Simulation summary

## monoclinic Hf0.5Zr0.5O2 (P21/c) alloyed with Ge at 3.12% of the metal sites, 0 GPa, Zr16Hf15GeO64 quasirandom supercell, single configuration
r²SCAN+rVV10 results
effective coordination number of Ge: 5.6
mean bond length of Ge: 1.931 Å
effective coordination number of Hf: 6.7
mean bond length of Hf: 2.127 Å
effective coordination number of Zr: 6.6
mean bond length of Zr: 2.134 Å

## rutile TiO2 with 4 Ge for Ti in 8 formula units, one quasi-random cell, stress-free, space group Cm
r²SCAN+rVV10 results
remark: not checked against measurements
effective coordination number of Ge: 6
largest displacement of Ge from its ideal site: 0.04 Å
largest displacement of O from its ideal site: 0.07 Å

## antipolar Pbca-ZrO2 with 6.25% Ge on the cation sublattice and sequential dopant filling of adjacent (010) cation planes (indexed in the polar cell), Zr30Ge2O64 periodic cell, no epitaxial constraint, relaxed lattice
r²SCAN+rVV10 results
effective coordination number of Ge: 5.8
mean bond length of Ge: 1.939 Å
effective coordination number of Zr: 6.8
mean bond length of Zr: 2.146 Å
effective coordination number of O: 3.3
mean bond length of O: 2.127 Å

## antipolar orthorhombic (Pbca) ZrO2 with Ge on 12.5% of the cation sites, with the dopants filling adjacent cation planes in turn, normal to the polar phase's c axis, Zr28Ge4O64 periodic cell, no epitaxial constraint, relaxed lattice
r²SCAN+rVV10 results
effective coordination number of Ge: 5.5
mean bond length of Ge: 1.917 Å
effective coordination number of Zr: 6.7
mean bond length of Zr: 2.143 Å
effective coordination number of O: 3.2
mean bond length of O: 2.103 Å

## ZrO2, antipolar o-phase (Pbca), Ge on 3.12% of cation sites, 3.12% of O sites vacant and uncompensated, 0 GPa, Zr31GeO62 quasirandom supercell, single configuration
r²SCAN+rVV10 results
effective coordination number of Ge: 2.1
mean bond length of Ge: 2.012 Å
effective coordination number of Zr: 6.7
mean bond length of Zr: 2.145 Å
effective coordination number of O: 3.4
mean bond length of O: 2.142 Å

## antipolar Pbca Hf0.5Zr0.5O2 co-doped with 12.5% Gd and 6.25% Ge on the cation sublattice and charge-compensated by 3.12% vacancies on the O sublattice, 0 GPa, Hf13Zr13Gd4Ge2O62 quasirandom supercell, single configuration
r²SCAN+rVV10 results
effective coordination number of Ge: 4.9
mean bond length of Ge: 1.859 Å
effective coordination number of O: 3.1
mean bond length of O: 2.110 Å

## monoclinic Hf0.5Zr0.5O2 (P21/c) alloyed with Ge at 6.25% of the metal sites, epitaxial constraint: polar phase (111), biaxial strain 0%, orientation of lowest energy for this phase, 1 SQS, Hf15Zr15Ge2O64
r²SCAN+rVV10 results
remark: the monoclinic phase is strongly distorted
effective coordination number of Ge: 5.5
mean bond length of Ge: 1.920 Å
effective coordination number of Hf: 6.2
mean bond length of Hf: 2.117 Å
effective coordination number of Zr: 6.1
mean bond length of Zr: 2.119 Å

## tetragonal (P42/nmc) ZrO2 with Ge on 6.25% of the cation sites, stress-free, one quasi-random Zr30Ge2O64 cell
r²SCAN+rVV10 results
effective coordination number of Ge: 4.0
mean bond length of Ge: 1.798 Å
effective coordination number of Zr: 6.5
mean bond length of Zr: 2.145 Å
effective coordination number of O: 3.0
mean bond length of O: 2.104 Å